Simulation summary

GGA-PBEsol run on Nb3MoCo8 (P3m1) finished: DOS near EF (about ±0.4 eV) = 1.513 states/eV per atom, spin polarization near EF = -3.77 %, G_VRH = 109.7 GPa, Hill Young's modulus EH = 287.7 GPa, elastic constant C11 = 422.0 GPa, elastic constant C12 = 154.9 GPa
r²SCAN+D3(BJ) run on titanium vanadium silicide TiVSi4 (C2/m, No. 12), Va_{Ti} (q = 0), supercell of 36 atoms finished: DOS near EF (about ±0.4 eV) = 0.346 states/eV per atom
MN15-L run on MgNiP (P63/mmc), Se substituting for P, 1 in 8 finished: DOS near EF (about ±0.4 eV) = 0.439 states/eV per atom
GGA-PBEsol run on Rb2SbF5 (rubidium pentafluoroantimonate(III)) (Cmcm, No. 63), Ge_{Sb}, 1 out of 4 finished: energy of substitution = 0.8 eV
r²SCAN run on Nb-Ir compound NbIr2 (I41/amd, No. 141), (101) facet, thickness t = 7.7 Å finished: electron work function = 4.4 eV
PBEsol+D3(BJ) run on UPdSn (P63/mmc), (10-10) surface, 4.3 Å film finished: magnetic moment per atom = 1.0 μ_B/atom
r²SCAN run on Ba2PtPdGa6 (R-3m), neutral Pd vacancy, 40-atom cell finished: mean radial displacement of the defect's first coordination shell (positive outward) = -0.214 Å, maximum host-atom displacement = 0.218 Å
optB88-vdW run on platinum germanide Pt2Ge (P31m, No. 157), W_{Pt} (11-fold site), 1 out of 18 (remark: doubtful: it includes the strain energy of another functional's geometry) finished: energy of substitution = 1.7 eV
GGA-PBEsol run on SrTiSi2O7 (Cmcm), Fe substituting for Si, 1 in 8 (remark: doubtful: the cell isn't fully relaxed) finished: net spin magnetisation per cell = 4 Bohr magnetons, maximum local spin moment = 2.782 Bohr magnetons
HSE06 run on Rh-Ni-In compound Rh5NiIn6 (P2/m, No. 10), (001) facet, thickness t = 20.5 Å (remark: doubtful: it includes the strain energy of another functional's geometry) finished: E_surf = 1.2 J/m2
HISS run on AlB2-type magnesium diboride (P6/mmm, No. 191), Ag_{Mg}, 1 out of 24 finished: DOS near EF (about ±0.4 eV) = 0.164 states/eV per atom
HSE06 run on Nb-Sn compound Nb4Sn3 (I4/mmm, No. 139), Ga_{Sn} (14-fold site), 1 out of 15 finished: DOS near EF (about ±0.4 eV) = 0.429 states/eV per atom
r²SCAN+rVV10 run on Ni-Ag-Cu-Al compound Ni2Ag2Cu2Al9 (P3m1, No. 156) finished: DOS near EF (about ±0.4 eV) = 0.222 states/eV per atom
GGA-PBEsol run on InTe (Fm-3m), Sr substituting for In, 1 in 16 finished: energy of substitution = -2.1 eV
GGA-PBEsol run on Ba-Mg-Au-Ag compound BaMg2AuAg (I4mm, No. 107), (100) facet, thickness t = 4.5 Å finished: theoretical energy gap = 0.0 eV
GGA-PBEsol run on LaCuAuGe2 (I-4m2), (100) surface, 10.7 Å film finished: E_surf = 1.3 J/m2
LDA run on BiSbSe3 (Pmn21, No. 31), O_{i} (q = 0), relative to the pure elements, supercell of 40 atoms (remark: doubtful: it includes the strain energy of another functional's geometry) finished: E_form = -1.2 eV
HSE06 run on platinum zinc lead antimonide Pt6Zn2Pb3Sb (Pm, No. 6) finished: ΔEf = -0.4 eV per atom
GGA-PBEsol run on barium gold silicide BaAu3Si (R3m, No. 160) finished: theoretical energy gap = 0.0 eV
HSE06 run on cesium platinum phosphide Cs2PtP2 (C2/c, No. 15), Se_{P}, 1 out of 12 (remark: doubtful) finished: theoretical maximum bandgap in the neighbourhood of the Fermi energy = 1.060 eV
HSE06 run on BiTaO4 (Pnc2), neutral Bi-on-Ta antisite, 24-atom cell finished: theoretical maximum bandgap in the neighbourhood of the Fermi energy = 2.340 eV, theoretical energy gap between occupied and unoccupied states = 2.340 eV [lab value: undoped BiTaO4 (phase not stated): band gap = 2.7 eV]
HSEsol run on rubidium lanthanum selenide RbLaSe2 (R-3m, No. 166), (11-20) facet, thickness t = 17.6 Å finished: VBM depth below vacuum = 4.8 eV
LDA run on Pb4SnSe4Te (Cm), (010) surface, 8.7 Å film finished: electron affinity (EA) = 3.9 eV
PET-OMat-S (machine-learned potential) run on Hf5ZrP2As2 (Amm2, No. 38) (remark: doubtful: it relaxed to a cell whose proportions differ from the given one's by over 8%) finished: ΔEf = -0.8 eV per atom